Computed values

| Compound | Symmetry | Theory | Result |
|---|---|---|---|
| Ac2CuCoO6 | C2/m, No. 12 | r2SCAN+U | magnetic moment 0.2 μB per atom |
| Mn5Cr4O12 | P-1, No. 2 | r2SCAN+U shifted to the HSE06 gap | calculated onset above band gap 0.30 eV; onset of direct absorption at 10 per μm 5.02 eV; direct absorption at 589 nm 0.00 per μm; efficiency of an ideal solar cell 0.5 μm thick by direct absorption 10.2 % |
| Sr3LaMn4O10 | Pm, No. 6 | r2SCAN+U | elastic constant (C11) 178 GPa; elastic constant (C12) 72.9 GPa; elastic constant (C13) 71.4 GPa; elastic constant (C22) 257 GPa; elastic constant (C23) 78.7 GPa; elastic constant (C33) 181 GPa |
| DyFeGe2 | P2_1/m, No. 11 | DFT-r2SCAN | net moment without 4f moments 0.00 μB per formula unit |
| Y2ZrIn | P4/mmm | DFT-r2SCAN | bulk modulus 61 GPa |
| RaU2O7 | I4_1/amd, No. 141 | r2SCAN shifted to the HSE06 gap with spin–orbit coupling | onset of direct absorption at 1 per μm 3.81 eV; calculated onset above band gap 0.16 eV; onset of direct absorption at 10 per μm 4.20 eV; direct absorption at 589 nm 0.00 per μm; efficiency of an ideal solar cell 0.5 μm thick by direct absorption 0.3 % |
| ScInSn2 | P4/mmm | DFT-r2SCAN | volume 24 Å³ per atom |
| Y5BiS4 | C2/m | DFT-r2SCAN | reflectance (450 nm) 24 %; reflectance (550 nm) 24 %; reflectance (633 nm) 43 %; reflectance (650 nm) 47 % |
| MgPd3P | P2_1/c, No. 14 | DFT-r2SCAN | electrons per atom (filled shells, Pd 4d) 9.3; band centre from the Fermi level (filled shells, Pd 4d) -3.21 eV; electrons per atom (filled shells, P 3p) 3.7; band centre from the Fermi level (filled shells, P 3p) -4.78 eV |
| Rb2ZnCrS4 | Fddd | r2SCAN+rVV10 | field gradient Vzz (S) -5.62 ×10²¹ V/m²; field gradient's asymmetry (S) 0.11; quadrupole coupling size (S) 9.43 MHz; highest NQR line (S) 4.72 MHz |
| TaVO4 | P2/c, No. 13 | r2SCAN+U shifted to the HSE06 gap | refractive index at 589 nm (along b) 2.23; refractive index at 589 nm (at 25° from c) 2.24; refractive index at 589 nm (at 26° from a) 2.31 |
| PdPtCu2 | R3m | DFT-r2SCAN | mean Bader charge (Pd) -0.22 e; mean Bader charge (Pt) -0.33 e; mean Bader charge (Cu) 0.27 e |
| RbAgZrBr6 | P-31c, No. 163 | r2SCAN+rVV10 | formation energy -1.4 eV per atom |
| VNi4Ir | C2/m, No. 12 | DFT-r2SCAN | states at the Fermi level 0.86 per eV per atom |
| RbNI | P2_1/c, No. 14 | r2SCAN+rVV10 | mean Bader charge (Rb) 0.83 e; mean Bader charge (N) -0.01 e; mean Bader charge (I) -0.82 e |
| BaSeF6 | R-3m | DFT-r2SCAN | electrons per atom (filled shells, Ba 5p) 6.0; band centre from the valence band top (filled shells, Ba 5p) -11.46 eV; electrons per atom (filled shells, Se 4p) 1.6; band centre from the valence band top (filled shells, Se 4p) -6.69 eV; electrons per atom (filled shells, F 2p) 5.5; band centre from the valence band top (filled shells, F 2p) -3.72 eV |